Simulation summary

Within transition-state theory on rev-vdW-DF2//r2SCAN+rVV10 (no better than guessing on published processes), the initial uptake of MoCl5 after the inhibitor aniline (100 Pa; a layer with a one-molecule gap in each cell wherever it stays) on bare C54-TiSi2(001) versus amorphous SiO2 with 4.1 OH per nm² (precursor at 10 Pa) (remark: this method missed its lab check on sticking probabilities; first steps on ideal surfaces, not a film's selectivity; one patch of a glass that a learned potential made; the limits are for a further step that takes 1 s or no time; the slab has a lower form; this approach missed its lab check on selectivity; uptake on SiO2 may be too low; uptake on TiSi2(001) is rough) is found to have a lower limit of log10 of the uptake rate on TiSi2(001) over that on SiO2 (400 °C) of 0.7, a lower limit of log10 of the uptake rate on TiSi2(001) over that on SiO2 (550 °C) of -1.8, a upper limit of log10 of the uptake rate on TiSi2(001) over that on SiO2 (400 °C) of 2.5 and a upper limit of log10 of the uptake rate on TiSi2(001) over that on SiO2 (550 °C) of 2.8.